Simulation summary

* LiAuH2 (lithium gold hydride) (space group R-3m, rhombohedral): DFT (PBEsol) shear modulus (Hill average) 21.87 GPa, Young's modulus (Hill average) 56.18 GPa, elastic constant C11 66.21 GPa, elastic constant C12 32.26 GPa, elastic constant C13 23.05 GPa, elastic constant C33 105.5 GPa
* V4SiC2S (space group P-6m2, hexagonal): PET-OMat-S (machine-learned potential) shear modulus (Hill average) 117.6 GPa, Young's modulus (Hill average) 291.4 GPa, elastic constant C11 321.0 GPa, elastic constant C12 86.36 GPa, elastic constant C13 140.3 GPa, elastic constant C33 301.9 GPa
* intermetallic CoAu2AgIn (space group P3m1, trigonal): PET-OMat-S (machine-learned potential) shear modulus (Hill average) 15.56 GPa, Young's modulus (Hill average) 44.14 GPa, elastic constant C11 114.7 GPa, elastic constant C12 93.60 GPa, elastic constant C13 64.01 GPa, elastic constant C33 135.7 GPa
* intermetallic Rh3Al5 (space group P4mm, tetragonal): PET-OMat-S (machine-learned potential) shear modulus (Hill average) 38.10 GPa, Young's modulus (Hill average) 103.4 GPa, elastic constant C11 207.5 GPa, elastic constant C12 58.79 GPa, elastic constant C13 89.06 GPa, elastic constant C33 193.2 GPa
* ordered Mg0.5Cd0.5Se0.75S0.25 (space group P1, triclinic): DFT (PBEsol) shear modulus (Hill average) 14.95 GPa, Young's modulus (Hill average) 40.66 GPa, highest zone-centre vibration of the computed cell 340.3 cm⁻¹, energy of mixing from MgCdS2 and MgCdSe2 in the P1 structure 2.710 meV/atom, Poisson's ratio (Hill average) 0.360, longitudinal speed of sound in a polycrystal 3.933 km/s
* intermetallic Zr2VRh (space group P4/mmm, tetragonal): PET-OMat-S (machine-learned potential) shear modulus (Hill average) 28.50 GPa, Young's modulus (Hill average) 78.93 GPa, elastic constant C11 134.3 GPa, elastic constant C12 90.50 GPa, elastic constant C13 101.8 GPa, elastic constant C33 197.1 GPa
* CoPdAu2In (space group P3m1): PET-OMat-S (machine-learned potential) (remark: not the ground state) shear modulus (Hill average) 19.58 GPa, Young's modulus (Hill average) 55.35 GPa, elastic constant C11 135.3 GPa, elastic constant C12 102.4 GPa, elastic constant C13 75.65 GPa, elastic constant C33 178.6 GPa
* intermetallic Cu8Ga (space group I4/mmm, tetragonal): PET-OMat-S (machine-learned potential) shear modulus (Hill average) 45.25 GPa, Young's modulus (Hill average) 122.0 GPa, elastic constant C11 214.7 GPa, elastic constant C12 71.78 GPa, elastic constant C13 117.4 GPa, elastic constant C33 165.9 GPa
* InGa3AlN5 (space group R3m): PET-OMAD-S (machine-learned potential) shear modulus (Hill average) 86.84 GPa, Young's modulus (Hill average) 222.4 GPa, elastic constant C11 302.0 GPa, elastic constant C12 107.4 GPa, elastic constant C13 85.44 GPa, elastic constant C33 360.0 GPa
* W2RuN (tungsten ruthenium nitride) (space group P-6m2, hexagonal): PET-OMat-S (machine-learned potential) shear modulus (Hill average) 123.4 GPa, Young's modulus (Hill average) 326.5 GPa, elastic constant C11 465.0 GPa, elastic constant C12 218.4 GPa, elastic constant C13 213.9 GPa, elastic constant C33 552.6 GPa
* Mn2FeOsSi8 (manganese iron osmium silicide) (space group I4/mmm, tetragonal): PET-OMat-S (machine-learned potential) shear modulus (Hill average) 96.59 GPa, Young's modulus (Hill average) 242.6 GPa, highest zone-centre vibration of the computed cell 513.8 cm⁻¹, Poisson's ratio (Hill average) 0.256, longitudinal speed of sound in a polycrystal 7.019 km/s, transverse speed of sound in a polycrystal 4.022 km/s
* CaSr2Sb2 (calcium strontium antimonide) (space group P-3m1, trigonal): DFT-LDA shear modulus (Hill average) 15.50 GPa, Young's modulus (Hill average) 40.77 GPa, elastic constant C11 58.76 GPa, elastic constant C12 33.93 GPa, elastic constant C13 23.00 GPa